Calculated properties

amorphous Si$_{3}$N$_{4}$ surface with 4.3 NH$_{2}$ nm⁻² and 4.3 NH nm⁻², reaction N-H* + Ta(NMe2)5 → N-Ta(NMe2)4* + HNMe2 (Ta(NMe2)5 = pentakis(dimethylamido)tantalum), 1.16 nm² surface unit cell, gas-phase pressure of 10 Pa
functional: transition-state theory on HSE06-D3(BJ)//r²SCAN+rVV10
remark: r2SCAN+rVV10 missed its lab check on sticking probabilities; its edge-sharing tetrahedra may be unusually reactive; one patch of a glass that a learned potential made; the slab has a lower form
common logarithm of the net per-site reaction rate in s⁻¹ at 150 °C, competition from other reactions ignored: 2.6
common logarithm of the net per-site reaction rate in s⁻¹ at 250 °C, competition from other reactions ignored: 1.4
common logarithm of the net per-site reaction rate in s⁻¹ at 350 °C, competition from other reactions ignored: 0.6
common logarithm of the net per-site reaction rate in s⁻¹ at 450 °C, competition from other reactions ignored: 0.1

Co_2/WC(0001)-W (clean surface, W-terminated), most favorable lying-down configuration
functional: r²SCAN+rVV10
shortest Co-Co bond length in the cluster: 2.80 Å
nearest-neighbor distance to a surface W atom: 2.45 Å
Q$_{Bader}$ of the cluster: -0.44 e
Hirshfeld-partitioned net spin moment on the supported cluster: 3.8 Bohr magnetons
cluster adhesion energy referenced to the unrelaxed gas-phase cluster in its supported shape (positive means bound): 7.35 eV

amorphous indium gallium zinc oxide with an atomic ratio of In:Ga:Zn = 4:1:1, In atom (bonded to 6 O; 2.57 Å from the defect) at interstitial H (charge +1; as a hydroxyl; nearest metals In at 2.5 Å, In at 2.6 Å, In at 2.8 Å, Ga at 3.1 Å and In at 3.1 Å)
functional: DFT (r2SCAN)
remark: such values missed their lab check, which had only other elements; a learned potential made the glass; the sign means little, as η is near 1
C_Q (e²qQ/h) of ¹¹⁵In: 239 MHz
asymmetry η$_{Q}$ of the quadrupole coupling tensor: 0.93

dissociation of adsorbed SiF$_{3}$N(CH$_{3}$)$_{2}$ into adsorbed SiF$_{2}$N(CH$_{3}$)$_{2}$ and an adsorbed F atom on Ni-terminated δ-Ni$_{2}$Si(100) (axes b < a < c)
functional: r²SCAN+rVV10//rev-vdW-DF2
remark: not checked against measurements
ΔE of reaction with adsorbates at infinite separation: -0.05 eV

clean (111) facet of Cu, reaction RuO4 → RuO3* + O* at a full inhibitor layer of benzotriazole (bound by benzotriazole → C6H4N3* + ½ H2; 4.7 per nm²), less one molecule per cell,, 1.48 nm² surface unit cell, gas-phase pressure of 10 Pa
functional: transition-state theory on r²SCAN+rVV10
remark: not checked against measurements; from a constrained structure, not a true saddle; its electronic state is in doubt; the adsorbed precursor is ionized, so this holds only at about one per cell; the inhibitors move aside, over an unknown barrier; the rate leaves out the wait in a deeper state, so may be far too fast; the top may be a constrained point on the way into the layer; with estimated vibrations
common logarithm of the net per-site reaction rate in s⁻¹ at 150 °C, competition from other reactions ignored: 4.3
common logarithm of the net per-site reaction rate in s⁻¹ at 250 °C, competition from other reactions ignored: 4.1
common logarithm of the net per-site reaction rate in s⁻¹ at 350 °C, competition from other reactions ignored: 3.8

amorphous indium gallium zinc oxide with an atomic ratio of In:Ga:Zn = 1:2:1, In atom (neighbours O at 2.07, 2.14, 2.14, 2.21 and 2.31 Å; nearest metal Ga at 2.96 Å; 5.26 Å from the defect) at an O vacancy (charge +1; the missing O was bonded to 1 In, 2 Ga and 1 Zn; nearest metals Ga at 1.8 Å, In at 1.9 Å, Ga at 2.1 Å, Zn at 2.5 Å and Zn at 3.5 Å)
functional: DFT (r2SCAN)
remark: not checked against measurements; a learned potential made the glass; this method's Ga and In couplings were 30 to 70% too small in two measured radicals; the isotropic part lacks core polarization; this form is never the stable one in HSE06
isotropic ¹¹⁵In HFCC: 118 MHz
principal value of A(¹¹⁵In) with the smallest magnitude: 116 MHz
¹¹⁵In hyperfine coupling tensor principal component (intermediate in magnitude): 116 MHz
¹¹⁵In A-tensor principal value (largest by absolute value): 123 MHz

direct dissociation of SiC* to adsorbed C and adsorbed Si over Ru(10-15)
functional: rev-vdW-DF2
remark: not checked against measurements
ΔE of reaction with adsorbates at infinite separation: -0.95 eV

isolated Mg atom on substrate-free 1T-ZrS$_{2}$ single layer with a cross-layer S vacancy pair on nearest-neighbour top and bottom sites
functional: r²SCAN+rVV10
remark: this method missed its lab check; the empty opening is metastable
adsorption energy at the most stable site, relative to the isolated atom (positive = bound): 1.75 eV
saddle-point energy for permeation relative to the free atom: -0.17 eV
most favourable site energy per Mg atom relative to bulk Mg: 0.06 eV
relative energy of the pass-through transition state (zero: Mg atom in its bulk): 1.64 eV
energy of the most strongly bound site measured from the adatom state on the pristine sheet: 0.25 eV
transition-state energy for passing through the sheet, relative to an adatom on the pristine sheet: 1.83 eV